When the etch step SF6(g) → F (on 2 Cu) + F (on 3 Cu) + SF4 (on 1 Cu), where the SF4 is held only through its F, with no bond from its S to the surface (SF6 breaking its S-F bond) on bare Cu(111) (0.88 nm² cell) is calculated with RPBE//r²SCAN+rVV10 (remark: not checked against measurements), the adsorption energy before reaction (negative if bound) is 0.18 eV and the reaction energy (from the separated reactants to the product) is -1.07 eV.
When a Zn atom (bonded to 2 Cl, and to 2 O of the surface) of intact adsorbed ZnCl2 on bare amorphous InGaZnO4 (coverage 0.86 per nm²) is calculated with PBEsol ΔSCF on r²SCAN+rVV10 geometries (remark: its lab check passed, but had no case like this; one small patch, and a learned potential made the glass; its calibration, in a metal, may not carry over), the core-level Zn 2p3/2 binding energy (from the vacuum level of the adsorbate-free surface, calibrated to one measured line) is 1028.18 eV.
We ran scalar-relativistic r²SCAN on an isolated pair of neutral Os atoms (lowest electronic state found, the interaction energy over the bare nuclei's repulsion) (remark: not checked against measurements; lacks spin-orbit coupling, which matters here) and found that its screening function (1.8 Å apart) is -2.79e-05 and its screening function (2 Å apart) is -9.24e-05.
When substitutional carbon on the nitrogen site (CN) in aluminum nitride (AlN) (charge -1) is calculated with r2SCAN, the distance from C to Al (the 3 nearest Al) is 1.88 Å, the stretching force constant between C and Al (the 3 nearest Al) is 13.7 eV/Å², the distance from C to Al (the 4th nearest Al) is 1.91 Å and the stretching force constant between C and Al (the 4th nearest Al) is 12.2 eV/Å².
When aqueous Si-N acid hydrolysis of Si(OH)3-NH2 (SiN cluster model) with H3O⁺ (6 further explicit waters, etchant at 1 mol/L, associative path) is calculated with ωB97M-V/SMD//B3LYP-D4 (remark: this method missed its lab check; in ωB97M-V/SMD it lies below a neighboring minimum, so is no barrier from that side), the Gibbs energy of the second transition state relative to the separated reactants (H transfer, 25 °C) is -13.8 kJ/mol.
When a Ga DB (As_2O back-bonded) near Al2O3/In0.5Ga0.5As(001) with cation termination (0.5 Å into the In0.5Ga0.5As from interface 2, the lower cation-terminated (001) face of In0.5Ga0.5As against Al2O3, total charge 0, reaction: Ga-H + H2O → Ga-OH + H2) is calculated with HISS (remark: one path at one site in one model; an end point may not be fully relaxed; more than one step, with one saddle converged; not checked against measurements), the energy of the transition state relative to the neutral passivated site alone and H2O in the gas is 0.58 eV.
We ran r2SCAN on the boron–nitrogen complex (BSi–NC) in 4H-SiC (4H polytype, charge 0, on the Si site with 4 C at 1.89 to 1.90 Å and the C site with 4 Si at 1.88 to 1.90 Å, atom: B with 3 C at 1.66 Å, part of the defect) and found that its Bader charge of B (ground state) is 1.79 e.
We ran r2SCAN on Ru on Si's site in Si2ON2 (Cmc21) (remark: the spin is unsure) and found that its unpaired electrons (charge +1) is 1, its unpaired electrons (charge 0) is 0.0, its unpaired electrons (charge -1) is 1, its unpaired electrons (charge -3) is 1, its unpaired electrons (charge -4) is 2 and its local moment on the Ru atom (charge +1, in its PAW sphere) is 0.56 μB.
We ran CCSD(T)//PBE0-D3(BJ) on the gas-phase reaction ZnH(iPr) → Zn + C3H8 (remark: not checked against measurements) and found that its reaction enthalpy at 298 K is -43.2 kJ/mol.
We ran rev-vdW-DF2 on cleavage of fluorine from surface-bound SiFI2, with SiI2 and F both staying adsorbed, on tetragonal WSi2(112) terminated by silicon (remark: this method missed its lab check; the surface itself rearranges) and found that its activation barrier from the adsorbed reactant is 0.90 eV.
When CO on Rh(111) with 6.0 preadsorbed O atoms per nm² (1.01 nm² cell) is calculated with optB88-vdW//rev-vdW-DF2 (remark: the same calculation in rev-vdW-DF2 missed its lab check on clean surfaces), the adsorption energy (negative if bound) is -1.87 eV and the change in adsorption energy from the clean surface (positive if weaker) is 0.14 eV.
When the carbon–oxygen complex (C(Si)–O(i)) in α-quartz SiO2 (charge +1, spin 1/2, about C1 symmetry, nucleus: O with 1 O at 1.33 Å, part of the defect and with the most spin) is calculated with HSE06, the isotropic ¹⁷O hyperfine coupling a is -44.8 MHz, the axial ¹⁷O hyperfine coupling b (A∥ = a + 2b) is -123 MHz, the quadrupole coupling eQVzz/h of ¹⁷O is 20.2 MHz, the field-gradient asymmetry η is 0.53, the net spin on the atom (in its Voronoi cell) is 0.723 electrons and the net s spin on the atom (in its PAW sphere) is 0.010 electrons.
We ran ωB97M-V//r²SCAN+rVV10 on CH4 adsorbed on an amorphous Al2O3 surface carrying 7.2 F per nm² (coverage 0.90 per nm², intact) (remark: not checked against measurements; one small patch, and a learned potential made the glass; the surface is metastable, as it has a lower form) and found that its adsorption energy (negative if bound) is -0.29 eV.
When the gas-phase dissociative ionization e⁻ + ZrCl → Zr + Cl⁺ + 2 e⁻ is calculated with PBE0-D3(BJ)//ωB97X-D3(BJ) (remark: not checked against measurements; a ground state's spin is unsure; an atom's spin-orbit lowering may be too small), the thermochemical threshold energy at 0 K is 17.98 eV.
We ran ωB97M-V//ωB97X-D3(BJ) on the appearance of O⁺ from gaseous HONO under electron impact (co-products: N(OH) + 2 e⁻) (parent molecule: nitrous acid) and found that its thermochemical threshold energy at 0 K is 19.27 eV.
When BH overlayer on Mo(321) (1.11 nm² cell) is calculated with rev-vdW-DF2, the work function (16.2 per nm²) is 4.54 eV, the mean Bader charge per adsorbate (16.2 per nm²) is -0.38 e, the work function (21.6 per nm²) is 4.65 eV, the mean Bader charge per adsorbate (21.6 per nm²) is -0.30 e, the work function (22.5 per nm²) is 4.72 eV and the mean Bader charge per adsorbate (22.5 per nm²) is -0.28 e.